Q: What does DFT-r2SCAN give for Co4Be3As in No. 229?
A: The average volume per atom is 9.3 Å³/atom.

Task: estimate the r2SCAN+U+rVV10 result for FeW2ReCl12 in P-31m.
Answer: average volume per atom 24.5 Å³/atom

Task: estimate the DFT-r2SCAN result for Cs3Mn4F12 in No. 123.
Answer: average volume per atom 15.8 Å³/atom

Task: estimate the DFT-r2SCAN result for TiRhZn2 in Fm-3m.
Answer: average volume per atom 13.9 Å³/atom